{"formula": "chromium diphosphide", "sg": "#191", "xc": "GGA-PBEsol", "remark": "not the ground state", "density of states within about 0.2 eV of the Fermi level [states/eV per atom]": 0.985, "mean Fermi velocity [10⁵ m/s]": 3.814, "spin polarisation near the Fermi level [%]": 42.37, "elastic constant C11 [GPa]": 112.0, "elastic constant C12 [GPa]": 153.6, "elastic constant C13 [GPa]": 45.59}
{"formula": "CaPbF4", "sg": "#129", "xc": "PBE+D3(BJ)", "mean electron effective mass [electron masses]": 0.65}